Relaxed structures from a DFT study of W at the coincidence interface of Rh(111) with TiN(001)

They can include metastable forms and reference structures, such as a clean host or a free molecule. Learned potentials proposed many of the starting structures, and made any amorphous part.

A periodic cell (N44Rh95Ti44W), relaxed in r2SCAN with the first 38 atoms held:
184
Lattice="-2.6874 9.3093 0 -10.7495 0 0 0.4083 1.3822 21.9983" pbc="T T T"
N -6.881 10.196 18.382
Ti -6.222 1.343 18.542
N -8.317 1.757 18.542
N -1.761 2.547 18.546
Ti -3.831 2.932 18.534
N -5.904 3.469 18.491
Ti -7.936 3.831 18.547
N -10.029 4.297 18.529
N -3.457 5.067 18.523
Ti -5.543 5.539 18.524
N -7.606 6.022 18.494
N -11.761 6.814 18.474
N -5.158 7.612 18.507
Ti -7.256 8.15 18.543
N -9.307 8.539 18.509
Ti -4.852 9.744 18.547
Ti -10.439 2.173 18.62
Ti -1.404 4.754 18.635
Ti -9.648 6.369 18.592
Ti -3.11 7.27 18.577
Ti -11.348 8.917 18.623
N -2.752 9.334 18.558
Rh -2.211 2.111 20.636
Rh -3.568 4.478 20.612
Rh -7.611 6.613 20.608
Rh -4.902 6.829 20.635
Rh -8.946 8.991 20.632
Rh -7.676 2.021 20.659
Rh -6.253 4.283 20.658
Rh -3.489 9.085 20.696
Rh -4.891 2.052 20.825
Rh -9.053 4.38 20.77
Rh -6.227 9.084 20.819
Rh -2.175 6.724 20.885
Rh -10.283 2.064 21.022
Rh -0.878 4.394 21.004
Rh -10.323 6.718 20.964
Rh -11.631 9.037 21.001
Rh -6.684 4.533 0.9
Rh -8.041 6.856 0.947
Rh -8.043 2.213 0.955
Rh -5.34 2.228 0.961
Rh -2.682 2.232 1.026
Rh -9.362 4.555 1.041
Rh -4.013 4.582 0.959
Rh -5.338 6.9 0.974
Rh -9.398 9.184 0.952
Rh -6.687 9.218 0.986
Rh -4.015 9.203 1.049
Rh -10.693 6.892 1.117
Rh -2.653 6.868 1.102
Rh -12.034 9.219 1.139
Rh -10.696 2.228 1.156
Rh -1.299 4.545 1.152
Rh -5.36 3.774 3.139
Rh -6.687 1.444 3.181
Rh -4.025 1.442 3.175
Rh -1.325 1.445 3.233
Rh -8.01 3.76 3.167
Rh -2.685 3.773 3.217
Rh -9.344 6.104 3.245
Rh -6.698 6.092 3.158
Rh -4.031 6.102 3.194
Rh -8.039 8.42 3.182
Rh -5.358 8.433 3.169
Rh -2.655 8.426 3.241
Rh -9.344 1.454 3.279
Rh -10.683 3.783 3.28
Rh -12.042 6.105 3.27
Rh -10.7 8.442 3.255
Rh -10.707 0.665 5.406
Rh -5.371 0.665 5.4
Rh -2.678 0.657 5.37
Rh -6.707 2.991 5.428
Rh -4.033 2.991 5.371
Rh -1.303 2.997 5.383
Rh -5.373 5.324 5.362
Rh -2.656 5.323 5.373
Rh -6.732 7.647 5.393
Rh -4.009 7.642 5.365
Rh -12.035 7.665 5.444
Rh -8.015 0.676 5.488
Rh -9.354 3.008 5.471
Rh -10.697 5.341 5.457
Rh -8.037 5.338 5.47
Rh -9.362 7.654 5.501
Rh -2.654 2.234 7.504
Rh -1.311 4.541 7.539
Rh -4.011 4.56 7.496
Rh -5.377 6.891 7.507
Rh -2.658 6.857 7.528
Rh -4.005 9.183 7.514
Rh -10.737 2.2 7.562
Rh -5.352 2.185 7.58
Rh -6.691 4.55 7.606
Rh -12.056 9.203 7.622
Rh -6.729 9.185 7.557
Rh -8.012 2.259 7.726
Rh -9.333 4.59 7.731
Rh -10.691 6.888 7.708
W -8.039 6.857 7.733
Rh -9.353 9.172 7.777
Rh -1.314 1.425 9.735
Rh -3.956 1.458 9.711
Rh -5.287 3.763 9.726
Rh -2.658 3.764 9.711
Rh -4.018 6.085 9.692
Rh -5.338 8.418 9.703
Rh -9.445 1.435 9.781
Rh -10.798 3.736 9.758
Rh -6.639 6.07 9.792
Rh -1.393 6.059 9.767
Rh -2.702 8.4 9.752
Rh -9.444 6.114 10.047
Rh -7.954 8.395 9.976
Rh -10.82 8.465 10.047
Rh -6.638 1.425 10.072
Rh -8.051 3.76 10.101
Ti -1.735 2.633 12.002
Ti -3.436 5.085 11.971
Ti -5.117 7.584 12.018
Ti -4.129 0.85 12.098
Ti -8.371 1.752 12.116
Ti -5.877 3.423 12.101
Ti -10.076 4.268 12.107
Ti -7.614 5.971 12.14
Ti -11.8 6.849 12.09
Ti -2.749 9.446 12.078
N -6.271 1.327 12.188
N -7.975 3.855 12.212
N -9.678 6.37 12.206
N -7.259 8.091 12.173
Ti -9.33 8.521 12.179
N -11.382 8.918 12.177
N -10.425 2.184 12.321
N -3.808 3.004 12.306
N -1.385 4.705 12.334
N -5.52 5.53 12.28
N -3.086 7.234 12.302
N -4.785 9.783 12.285
N -6.869 10.199 14.246
Ti -6.27 1.329 14.293
N -8.343 1.739 14.275
Ti -10.426 2.173 14.333
N -1.741 2.585 14.314
Ti -3.798 3.005 14.287
N -5.895 3.431 14.267
Ti -7.979 3.855 14.312
N -10.056 4.283 14.292
Ti -1.383 4.72 14.306
N -3.45 5.12 14.309
Ti -5.517 5.542 14.293
N -7.608 5.971 14.267
Ti -9.693 6.382 14.309
N -11.763 6.821 14.278
Ti -3.092 7.243 14.294
N -5.161 7.659 14.269
Ti -7.234 8.083 14.291
N -9.321 8.51 14.266
Ti -11.407 8.926 14.315
N -2.717 9.356 14.287
Ti -4.778 9.769 14.292
N -6.268 1.327 16.415
Ti -8.346 1.735 16.413
Ti -1.739 2.583 16.446
N -3.817 3.005 16.436
Ti -5.898 3.45 16.386
N -7.975 3.861 16.433
Ti -10.051 4.277 16.439
Ti -3.443 5.107 16.446
N -5.526 5.545 16.434
Ti -7.612 6.003 16.39
N -9.684 6.401 16.439
Ti -11.761 6.819 16.435
Ti -5.158 7.636 16.404
N -7.24 8.09 16.418
Ti -9.32 8.527 16.378
Ti -2.722 9.355 16.433
N -4.794 9.767 16.44
Ti -6.868 10.187 16.358
N -10.417 2.16 16.483
N -1.375 4.691 16.479
N -3.086 7.231 16.458
N -11.397 8.939 16.451

A periodic cell (N44Rh95Ti44W), relaxed in r2SCAN with the first 38 atoms held:
184
Lattice="-2.6874 9.3093 0 -10.7495 0 0 0.4083 1.3822 21.9983" pbc="T T T"
N -6.881 10.196 18.382
Ti -6.222 1.343 18.542
N -8.317 1.757 18.542
N -1.761 2.547 18.546
Ti -3.831 2.932 18.534
N -5.904 3.469 18.491
Ti -7.936 3.831 18.547
N -10.029 4.297 18.529
N -3.457 5.067 18.523
Ti -5.543 5.539 18.524
N -7.606 6.022 18.494
N -11.761 6.814 18.474
N -5.158 7.612 18.507
Ti -7.256 8.15 18.543
N -9.307 8.539 18.509
Ti -4.852 9.744 18.547
Ti -10.439 2.173 18.62
Ti -1.404 4.754 18.635
Ti -9.648 6.369 18.592
Ti -3.11 7.27 18.577
Ti -11.348 8.917 18.623
N -2.752 9.334 18.558
Rh -2.211 2.111 20.636
Rh -3.568 4.478 20.612
Rh -7.611 6.613 20.608
Rh -4.902 6.829 20.635
Rh -8.946 8.991 20.632
Rh -7.676 2.021 20.659
Rh -6.253 4.283 20.658
Rh -3.489 9.085 20.696
Rh -4.891 2.052 20.825
Rh -9.053 4.38 20.77
Rh -6.227 9.084 20.819
Rh -2.175 6.724 20.885
Rh -10.283 2.064 21.022
Rh -0.878 4.394 21.004
Rh -10.323 6.718 20.964
Rh -11.631 9.037 21.001
Rh -6.697 4.528 0.9
Rh -8.056 6.85 0.939
Rh -8.056 2.21 0.954
Rh -5.35 2.223 0.959
Rh -2.694 2.225 1.02
Rh -9.373 4.548 1.048
Rh -4.024 4.578 0.958
Rh -5.348 6.896 0.975
Rh -9.411 9.177 0.951
Rh -6.696 9.209 0.989
Rh -10.706 6.891 1.122
Rh -2.663 6.867 1.1
Rh -4.021 9.192 1.053
Rh -10.701 2.219 1.155
Rh -1.31 4.54 1.151
Rh -12.046 9.212 1.151
Rh -5.373 3.764 3.137
Rh -6.712 6.082 3.144
Rh -6.694 1.444 3.152
Rh -4.04 1.433 3.171
Rh -1.355 1.442 3.214
Rh -8.03 3.762 3.193
Rh -2.701 3.762 3.216
Rh -9.368 6.096 3.247
Rh -4.041 6.094 3.194
Rh -8.059 8.413 3.179
Rh -5.379 8.421 3.189
Rh -9.355 1.44 3.291
Rh -10.705 3.762 3.282
Rh -12.063 6.078 3.254
Rh -10.708 8.43 3.283
Rh -2.665 8.419 3.253
Rh -2.682 0.645 5.369
Rh -10.706 0.651 5.436
Rh -5.397 0.654 5.391
Rh -6.727 2.976 5.415
Rh -4.047 2.97 5.364
Rh -1.326 2.981 5.391
Rh -5.39 5.309 5.359
Rh -2.673 5.308 5.376
Rh -6.741 7.641 5.378
Rh -4.023 7.628 5.366
Rh -8.045 0.655 5.52
Rh -9.378 2.994 5.473
Rh -10.722 5.323 5.471
Rh -8.062 5.31 5.451
Rh -9.39 7.641 5.496
Rh -12.057 7.66 5.459
Rh -2.684 2.195 7.506
Rh -4.049 4.516 7.494
Rh -5.388 6.871 7.499
Rh -2.679 6.861 7.533
Rh -6.744 9.19 7.533
Rh -4.009 9.159 7.523
Rh -10.741 2.185 7.58
Rh -5.399 2.194 7.566
Rh -6.715 4.544 7.594
Rh -1.356 4.548 7.551
Rh -8.047 2.202 7.75
Rh -9.37 4.527 7.719
Rh -10.76 6.906 7.717
Rh -8.074 6.855 7.688
W -12.092 9.2 7.691
Rh -9.412 9.19 7.792
Rh -4.014 1.425 9.685
Rh -5.341 3.747 9.723
Rh -2.703 3.74 9.711
Rh -4.063 6.06 9.685
Rh -5.383 8.39 9.686
Rh -9.515 1.419 9.838
Rh -1.373 1.405 9.763
Rh -10.843 3.731 9.757
Rh -1.439 6.036 9.789
Rh -6.67 6.055 9.776
Rh -2.734 8.372 9.776
Rh -10.843 8.432 10.019
Rh -7.98 8.359 10.009
Rh -6.682 1.399 10.086
Rh -8.094 3.744 10.091
Rh -9.472 6.094 10.092
Ti -1.724 2.644 12.025
Ti -3.428 5.092 11.969
Ti -5.112 7.583 12.011
Ti -4.12 0.842 12.077
Ti -5.866 3.423 12.099
Ti -10.064 4.267 12.111
Ti -7.6 5.973 12.118
Ti -11.794 6.843 12.103
Ti -2.734 9.447 12.128
N -6.259 1.329 12.193
Ti -8.35 1.751 12.153
N -7.962 3.856 12.21
N -9.673 6.374 12.203
N -7.241 8.083 12.174
Ti -9.319 8.539 12.193
N -11.363 8.907 12.18
N -10.401 2.181 12.297
N -3.797 3.006 12.301
N -1.373 4.707 12.333
N -5.505 5.526 12.295
N -3.082 7.244 12.296
N -4.776 9.786 12.276
N -6.863 10.2 14.244
Ti -6.255 1.332 14.298
N -8.334 1.739 14.281
Ti -10.419 2.175 14.338
N -1.732 2.586 14.306
Ti -3.792 3.007 14.286
N -5.887 3.431 14.27
Ti -7.971 3.861 14.314
N -10.047 4.283 14.289
Ti -1.378 4.723 14.31
N -3.443 5.122 14.31
Ti -5.513 5.544 14.292
N -7.602 5.972 14.266
Ti -9.684 6.378 14.304
N -11.758 6.821 14.28
Ti -3.088 7.242 14.295
N -5.156 7.66 14.27
Ti -7.227 8.082 14.289
N -9.312 8.51 14.268
Ti -11.398 8.92 14.32
N -2.711 9.358 14.288
Ti -4.777 9.772 14.29
N -6.263 1.327 16.417
Ti -8.341 1.737 16.409
Ti -1.737 2.583 16.442
N -3.814 3.005 16.435
Ti -5.894 3.45 16.388
N -7.971 3.862 16.434
Ti -10.047 4.276 16.438
Ti -3.44 5.107 16.447
N -5.523 5.546 16.436
Ti -7.609 6.003 16.393
N -9.68 6.401 16.436
Ti -11.757 6.818 16.436
Ti -5.155 7.638 16.406
N -7.235 8.09 16.417
Ti -9.317 8.528 16.377
Ti -2.718 9.354 16.426
N -4.791 9.768 16.439
Ti -6.861 10.189 16.359
N -10.413 2.161 16.48
N -1.371 4.691 16.479
N -3.083 7.23 16.458
N -11.392 8.938 16.454

A periodic cell (N44Rh95Ti44W), relaxed in r2SCAN with the first 38 atoms held:
184
Lattice="-2.6874 9.3093 0 -10.7495 0 0 0.4083 1.3822 21.9983" pbc="T T T"
N -6.881 10.196 18.382
Ti -6.222 1.343 18.542
N -8.317 1.757 18.542
N -1.761 2.547 18.546
Ti -3.831 2.932 18.534
N -5.904 3.469 18.491
Ti -7.936 3.831 18.547
N -10.029 4.297 18.529
N -3.457 5.067 18.523
Ti -5.543 5.539 18.524
N -7.606 6.022 18.494
N -11.761 6.814 18.474
N -5.158 7.612 18.507
Ti -7.256 8.15 18.543
N -9.307 8.539 18.509
Ti -4.852 9.744 18.547
Ti -10.439 2.173 18.62
Ti -1.404 4.754 18.635
Ti -9.648 6.369 18.592
Ti -3.11 7.27 18.577
Ti -11.348 8.917 18.623
N -2.752 9.334 18.558
Rh -2.211 2.111 20.636
Rh -3.568 4.478 20.612
Rh -7.611 6.613 20.608
Rh -4.902 6.829 20.635
Rh -8.946 8.991 20.632
Rh -7.676 2.021 20.659
Rh -6.253 4.283 20.658
Rh -3.489 9.085 20.696
Rh -4.891 2.052 20.825
Rh -9.053 4.38 20.77
Rh -6.227 9.084 20.819
Rh -2.175 6.724 20.885
Rh -10.283 2.064 21.022
Rh -0.878 4.394 21.004
Rh -10.323 6.718 20.964
Rh -11.631 9.037 21.001
Rh -6.692 4.537 0.901
Rh -8.05 6.86 0.939
Rh -8.051 2.218 0.952
Rh -5.351 2.233 0.957
Rh -2.691 2.238 1.016
Rh -9.368 4.554 1.041
Rh -4.022 4.588 0.958
Rh -5.345 6.906 0.975
Rh -9.406 9.189 0.958
Rh -6.694 9.22 0.986
Rh -10.702 2.23 1.148
Rh -10.703 6.9 1.117
Rh -2.662 6.876 1.101
Rh -12.044 9.22 1.142
Rh -4.02 9.204 1.053
Rh -1.307 4.553 1.15
Rh -5.37 3.778 3.136
Rh -6.7 1.453 3.177
Rh -4.028 1.46 3.152
Rh -1.34 1.452 3.227
Rh -8.026 3.776 3.189
Rh -2.695 3.782 3.215
Rh -9.358 6.095 3.22
Rh -6.71 6.099 3.15
Rh -4.041 6.108 3.194
Rh -8.053 8.43 3.181
Rh -5.382 8.435 3.185
Rh -2.665 8.435 3.247
Rh -9.365 1.468 3.259
Rh -10.706 3.786 3.274
Rh -12.054 6.114 3.269
Rh -10.699 8.443 3.272
Rh -10.718 0.684 5.408
Rh -5.401 0.674 5.405
Rh -2.696 0.671 5.364
Rh -6.723 3.001 5.415
Rh -4.05 3.002 5.366
Rh -1.325 2.999 5.383
Rh -5.393 5.33 5.367
Rh -2.668 5.331 5.371
Rh -12.06 7.677 5.439
Rh -6.734 7.662 5.371
Rh -4.021 7.655 5.368
Rh -8.03 0.684 5.481
Rh -9.371 3.019 5.466
Rh -8.056 5.334 5.451
Rh -10.715 5.351 5.467
Rh -9.391 7.677 5.498
Rh -2.687 2.225 7.5
Rh -1.352 4.534 7.54
Rh -4.023 4.589 7.498
Rh -5.385 6.904 7.504
Rh -2.674 6.875 7.529
Rh -6.747 9.228 7.526
Rh -4.021 9.198 7.519
Rh -10.742 2.235 7.562
Rh -5.401 2.21 7.583
Rh -6.709 4.521 7.607
Rh -12.065 9.22 7.623
Rh -8.019 2.215 7.729
Rh -9.383 4.603 7.717
Rh -10.716 6.933 7.714
Rh -8.059 6.896 7.661
W -9.381 9.2 7.77
Rh -1.344 1.443 9.729
Rh -3.994 1.469 9.721
Rh -10.821 3.758 9.749
Rh -5.312 3.8 9.741
Rh -2.688 3.772 9.71
Rh -4.05 6.113 9.693
Rh -5.389 8.433 9.691
Rh -9.485 1.452 9.814
Rh -6.67 6.098 9.771
Rh -1.422 6.073 9.767
Rh -2.738 8.416 9.764
Rh -8.023 8.416 9.892
Rh -6.678 1.458 10.015
Rh -10.832 8.47 9.983
Rh -8.073 3.781 10.089
Rh -9.461 6.121 10.101
Ti -1.733 2.631 12.015
Ti -3.432 5.091 11.965
Ti -5.117 7.582 12.011
Ti -4.128 0.821 12.056
Ti -8.356 1.738 12.117
Ti -5.86 3.415 12.112
Ti -10.066 4.262 12.107
Ti -7.588 5.974 12.121
Ti -11.791 6.841 12.095
Ti -2.738 9.435 12.072
N -6.266 1.321 12.18
N -7.965 3.848 12.208
N -9.669 6.373 12.206
N -7.224 8.066 12.235
Ti -9.314 8.511 12.157
N -11.372 8.91 12.197
N -10.417 2.179 12.309
N -3.8 3.001 12.307
N -1.376 4.7 12.333
N -5.504 5.522 12.303
N -3.077 7.226 12.309
N -4.778 9.773 12.29
N -6.864 10.194 14.248
Ti -6.26 1.317 14.293
N -8.336 1.733 14.275
Ti -10.419 2.165 14.329
N -1.734 2.58 14.31
Ti -3.793 2.997 14.285
N -5.888 3.424 14.269
Ti -7.973 3.849 14.308
N -10.048 4.278 14.288
Ti -1.378 4.715 14.307
N -3.442 5.115 14.317
Ti -5.509 5.538 14.298
N -7.601 5.964 14.272
Ti -9.683 6.377 14.304
N -11.755 6.816 14.278
Ti -3.084 7.242 14.293
N -5.151 7.653 14.281
Ti -7.227 8.08 14.291
N -9.312 8.505 14.261
Ti -11.397 8.924 14.314
N -2.712 9.353 14.29
Ti -4.776 9.766 14.289
N -6.265 1.324 16.417
Ti -8.342 1.734 16.411
Ti -1.737 2.579 16.443
N -3.814 3.002 16.436
Ti -5.895 3.445 16.386
N -7.972 3.859 16.432
Ti -10.047 4.273 16.438
Ti -3.439 5.105 16.448
N -5.523 5.543 16.439
Ti -7.61 5.999 16.396
N -9.68 6.399 16.436
Ti -11.756 6.817 16.435
Ti -5.155 7.636 16.412
N -7.236 8.087 16.426
Ti -9.318 8.525 16.381
Ti -2.717 9.353 16.435
N -4.791 9.765 16.441
Ti -6.865 10.186 16.364
N -10.413 2.158 16.48
N -1.371 4.689 16.48
N -3.082 7.229 16.46
N -11.393 8.937 16.454

A periodic cell (N44Rh95Ti44W), relaxed in r2SCAN with the first 38 atoms held:
184
Lattice="-2.6874 9.3093 0 -10.7495 0 0 0.4083 1.3822 21.9983" pbc="T T T"
N -6.881 10.196 18.382
Ti -6.222 1.343 18.542
N -8.317 1.757 18.542
N -1.761 2.547 18.546
Ti -3.831 2.932 18.534
N -5.904 3.469 18.491
Ti -7.936 3.831 18.547
N -10.029 4.297 18.529
N -3.457 5.067 18.523
Ti -5.543 5.539 18.524
N -7.606 6.022 18.494
N -11.761 6.814 18.474
N -5.158 7.612 18.507
Ti -7.256 8.15 18.543
N -9.307 8.539 18.509
Ti -4.852 9.744 18.547
Ti -10.439 2.173 18.62
Ti -1.404 4.754 18.635
Ti -9.648 6.369 18.592
Ti -3.11 7.27 18.577
Ti -11.348 8.917 18.623
N -2.752 9.334 18.558
Rh -2.211 2.111 20.636
Rh -3.568 4.478 20.612
Rh -7.611 6.613 20.608
Rh -4.902 6.829 20.635
Rh -8.946 8.991 20.632
Rh -7.676 2.021 20.659
Rh -6.253 4.283 20.658
Rh -3.489 9.085 20.696
Rh -4.891 2.052 20.825
Rh -9.053 4.38 20.77
Rh -6.227 9.084 20.819
Rh -2.175 6.724 20.885
Rh -10.283 2.064 21.022
Rh -0.878 4.394 21.004
Rh -10.323 6.718 20.964
Rh -11.631 9.037 21.001
Rh -6.686 4.524 0.9
Rh -8.043 6.845 0.938
Rh -8.043 2.208 0.96
Rh -5.342 2.221 0.961
Rh -2.683 2.225 1.021
Rh -9.361 4.546 1.043
Rh -4.013 4.574 0.958
Rh -5.338 6.893 0.974
Rh -9.398 9.177 0.952
Rh -6.682 9.213 0.985
Rh -1.299 4.538 1.15
Rh -10.694 6.886 1.122
Rh -2.652 6.859 1.1
Rh -12.03 9.21 1.141
Rh -4.014 9.191 1.052
Rh -10.694 2.216 1.153
Rh -5.356 3.76 3.135
Rh -6.698 6.078 3.15
Rh -6.685 1.431 3.182
Rh -4.021 1.432 3.172
Rh -1.327 1.428 3.231
Rh -8.014 3.763 3.193
Rh -2.681 3.762 3.217
Rh -9.349 6.093 3.246
Rh -4.025 6.09 3.196
Rh -8.028 8.415 3.156
Rh -5.367 8.412 3.186
Rh -2.665 8.421 3.226
Rh -9.339 1.434 3.279
Rh -10.689 3.75 3.26
Rh -12.042 6.092 3.271
Rh -10.686 8.416 3.279
Rh -5.373 0.645 5.402
Rh -2.671 0.631 5.367
Rh -10.702 0.653 5.412
Rh -6.706 2.974 5.428
Rh -4.024 2.975 5.364
Rh -1.304 2.978 5.384
Rh -8.034 5.305 5.448
Rh -5.375 5.307 5.366
Rh -2.655 5.3 5.371
Rh -6.722 7.631 5.378
Rh -3.993 7.622 5.37
Rh -8.016 0.657 5.48
Rh -9.356 2.987 5.47
Rh -10.695 5.324 5.466
Rh -12.024 7.635 5.459
Rh -9.374 7.628 5.513
Rh -2.671 2.176 7.501
Rh -4.009 4.534 7.497
Rh -1.308 4.531 7.543
Rh -2.636 6.824 7.532
Rh -5.358 6.862 7.504
Rh -6.716 9.18 7.545
Rh -3.995 9.161 7.519
Rh -10.733 2.22 7.569
Rh -5.348 2.215 7.569
Rh -6.709 4.516 7.61
Rh -12.052 9.162 7.622
Rh -7.991 2.186 7.729
Rh -9.379 4.569 7.72
W -10.707 6.882 7.731
Rh -8.054 6.85 7.715
Rh -9.372 9.157 7.775
Rh -3.972 1.421 9.696
Rh -1.313 1.402 9.738
Rh -5.293 3.746 9.732
Rh -2.667 3.728 9.711
Rh -4.015 6.052 9.7
Rh -5.336 8.384 9.677
Rh -9.447 1.403 9.786
Rh -10.806 3.707 9.778
Rh -12.114 6.031 9.772
Rh -6.624 6.041 9.796
Rh -2.702 8.367 9.786
Rh -9.42 6.08 10.048
Rh -10.802 8.422 9.966
Rh -7.934 8.352 10.039
Rh -6.65 1.393 10.077
Rh -8.053 3.734 10.089
Ti -1.734 2.633 12.01
Ti -3.448 5.081 11.984
Ti -5.106 7.59 12.019
Ti -4.14 0.85 12.079
Ti -8.379 1.753 12.125
Ti -5.884 3.427 12.105
Ti -10.08 4.282 12.1
Ti -7.603 5.986 12.137
Ti -11.808 6.87 12.13
Ti -2.738 9.454 12.073
N -6.276 1.334 12.192
N -7.979 3.861 12.207
N -9.678 6.375 12.193
N -7.253 8.091 12.167
Ti -9.348 8.54 12.165
N -11.389 8.933 12.218
N -10.427 2.19 12.327
N -3.811 3.003 12.305
N -1.394 4.721 12.326
N -5.517 5.531 12.288
N -3.083 7.24 12.296
N -4.788 9.788 12.285
N -6.873 10.202 14.245
Ti -6.271 1.332 14.296
N -8.345 1.746 14.282
Ti -10.43 2.181 14.336
N -1.743 2.591 14.311
Ti -3.801 3.005 14.287
N -5.899 3.434 14.269
Ti -7.984 3.861 14.31
N -10.059 4.289 14.29
Ti -1.385 4.722 14.305
N -3.452 5.123 14.311
Ti -5.523 5.548 14.294
N -7.61 5.976 14.265
Ti -9.693 6.386 14.306
N -11.764 6.825 14.28
Ti -3.095 7.248 14.302
N -5.163 7.664 14.267
Ti -7.237 8.091 14.286
N -9.323 8.514 14.264
Ti -11.409 8.933 14.323
N -2.721 9.362 14.294
Ti -4.782 9.774 14.287
N -6.268 1.328 16.416
Ti -8.347 1.738 16.414
Ti -1.741 2.584 16.446
N -3.819 3.006 16.436
Ti -5.9 3.452 16.386
N -7.976 3.863 16.433
Ti -10.052 4.28 16.44
Ti -3.444 5.107 16.444
N -5.527 5.547 16.435
Ti -7.615 6.006 16.389
N -9.683 6.404 16.438
Ti -11.762 6.821 16.431
Ti -5.158 7.639 16.404
N -7.241 8.092 16.414
Ti -9.322 8.529 16.381
Ti -2.722 9.358 16.438
N -4.795 9.769 16.439
Ti -6.869 10.19 16.36
N -10.418 2.162 16.484
N -1.376 4.693 16.478
N -3.088 7.233 16.459
N -11.398 8.943 16.46

A periodic cell (N44Rh95Ti44W), relaxed in r2SCAN with the first 38 atoms held:
184
Lattice="-2.6874 9.3093 0 -10.7495 0 0 0.4083 1.3822 21.9983" pbc="T T T"
N -6.881 10.196 18.382
Ti -6.222 1.343 18.542
N -8.317 1.757 18.542
N -1.761 2.547 18.546
Ti -3.831 2.932 18.534
N -5.904 3.469 18.491
Ti -7.936 3.831 18.547
N -10.029 4.297 18.529
N -3.457 5.067 18.523
Ti -5.543 5.539 18.524
N -7.606 6.022 18.494
N -11.761 6.814 18.474
N -5.158 7.612 18.507
Ti -7.256 8.15 18.543
N -9.307 8.539 18.509
Ti -4.852 9.744 18.547
Ti -10.439 2.173 18.62
Ti -1.404 4.754 18.635
Ti -9.648 6.369 18.592
Ti -3.11 7.27 18.577
Ti -11.348 8.917 18.623
N -2.752 9.334 18.558
Rh -2.211 2.111 20.636
Rh -3.568 4.478 20.612
Rh -7.611 6.613 20.608
Rh -4.902 6.829 20.635
Rh -8.946 8.991 20.632
Rh -7.676 2.021 20.659
Rh -6.253 4.283 20.658
Rh -3.489 9.085 20.696
Rh -4.891 2.052 20.825
Rh -9.053 4.38 20.77
Rh -6.227 9.084 20.819
Rh -2.175 6.724 20.885
Rh -10.283 2.064 21.022
Rh -0.878 4.394 21.004
Rh -10.323 6.718 20.964
Rh -11.631 9.037 21.001
Rh -6.691 4.531 0.897
Rh -8.047 6.856 0.943
Rh -8.049 2.213 0.963
Rh -5.347 2.224 0.959
Rh -2.686 2.228 1.025
Rh -9.364 4.55 1.042
Rh -4.017 4.582 0.956
Rh -5.343 6.902 0.976
Rh -9.403 9.183 0.956
Rh -6.692 9.216 0.99
Rh -1.304 4.544 1.147
Rh -10.698 6.891 1.117
Rh -2.66 6.871 1.101
Rh -12.041 9.217 1.143
Rh -4.019 9.2 1.055
Rh -10.7 2.221 1.155
Rh -5.358 3.778 3.116
Rh -6.696 1.446 3.183
Rh -4.035 1.444 3.175
Rh -1.332 1.442 3.236
Rh -8.02 3.77 3.194
Rh -2.692 3.771 3.214
Rh -9.355 6.096 3.244
Rh -6.703 6.087 3.152
Rh -4.034 6.099 3.195
Rh -8.048 8.421 3.186
Rh -5.375 8.424 3.189
Rh -2.658 8.426 3.248
Rh -9.345 1.454 3.283
Rh -10.706 3.783 3.26
Rh -12.055 6.102 3.268
Rh -10.695 8.419 3.258
Rh -10.719 0.67 5.405
Rh -5.381 0.666 5.404
Rh -2.686 0.66 5.372
Rh -6.722 2.983 5.427
Rh -4.045 2.989 5.369
Rh -1.312 2.994 5.384
Rh -8.045 5.32 5.447
Rh -5.388 5.317 5.367
Rh -2.666 5.307 5.371
Rh -6.731 7.648 5.388
Rh -4.01 7.638 5.367
Rh -12.049 7.661 5.446
Rh -8.026 0.679 5.505
Rh -9.355 2.997 5.477
Rh -10.705 5.336 5.464
Rh -9.381 7.651 5.504
Rh -2.669 2.211 7.505
Rh -1.326 4.536 7.539
Rh -4.028 4.551 7.494
Rh -2.682 6.838 7.528
Rh -5.364 6.908 7.509
Rh -6.733 9.209 7.549
Rh -4.01 9.185 7.519
Rh -10.72 2.213 7.563
Rh -5.402 2.217 7.582
Rh -6.729 4.514 7.622
Rh -12.071 9.219 7.631
Rh -9.361 4.534 7.71
Rh -8.039 6.838 7.69
Rh -10.737 6.916 7.71
W -8.022 2.216 7.751
Rh -9.393 9.213 7.777
Rh -1.334 1.428 9.739
Rh -3.981 1.452 9.706
Rh -2.673 3.756 9.704
Rh -4.036 6.085 9.69
Rh -5.355 8.425 9.688
Rh -9.449 1.457 9.804
Rh -10.818 3.74 9.766
Rh -5.296 3.775 9.751
Rh -6.641 6.079 9.792
Rh -1.406 6.062 9.76
Rh -2.724 8.401 9.772
Rh -6.653 1.409 10.027
Rh -8.059 3.784 10.031
Rh -7.957 8.38 10.007
Rh -9.448 6.12 10.089
Rh -10.836 8.456 10.05
Ti -1.732 2.629 12.006
Ti -3.437 5.081 11.971
Ti -5.115 7.578 12.014
Ti -4.133 0.841 12.086
Ti -8.36 1.752 12.136
Ti -5.875 3.417 12.098
Ti -10.065 4.263 12.092
Ti -7.6 5.967 12.135
Ti -11.799 6.84 12.095
Ti -2.748 9.429 12.1
N -6.27 1.331 12.199
N -7.97 3.85 12.203
N -9.676 6.366 12.201
N -7.251 8.084 12.17
Ti -9.329 8.538 12.17
N -11.38 8.916 12.182
N -10.417 2.169 12.309
N -3.801 2.998 12.31
N -1.382 4.704 12.333
N -5.512 5.525 12.295
N -3.083 7.225 12.302
N -4.785 9.776 12.284
N -6.868 10.196 14.247
Ti -6.266 1.329 14.299
N -8.34 1.737 14.278
Ti -10.424 2.172 14.332
N -1.737 2.581 14.311
Ti -3.796 3.002 14.286
N -5.893 3.428 14.272
Ti -7.977 3.853 14.317
N -10.053 4.278 14.289
Ti -1.379 4.715 14.304
N -3.447 5.116 14.314
Ti -5.517 5.541 14.295
N -7.607 5.968 14.266
Ti -9.69 6.376 14.301
N -11.76 6.817 14.277
Ti -3.09 7.237 14.297
N -5.16 7.656 14.27
Ti -7.235 8.082 14.288
N -9.319 8.507 14.264
Ti -11.402 8.921 14.317
N -2.716 9.352 14.286
Ti -4.782 9.765 14.292
N -6.267 1.325 16.419
Ti -8.346 1.735 16.41
Ti -1.738 2.581 16.445
N -3.816 3.003 16.436
Ti -5.898 3.448 16.389
N -7.974 3.86 16.437
Ti -10.049 4.275 16.439
Ti -3.441 5.105 16.447
N -5.525 5.544 16.436
Ti -7.613 6.001 16.389
N -9.682 6.4 16.434
Ti -11.758 6.816 16.435
Ti -5.158 7.636 16.405
N -7.239 8.088 16.417
Ti -9.32 8.527 16.378
Ti -2.72 9.352 16.43
N -4.793 9.766 16.44
Ti -6.867 10.186 16.36
N -10.416 2.158 16.481
N -1.373 4.69 16.479
N -3.085 7.228 16.459
N -11.395 8.937 16.453
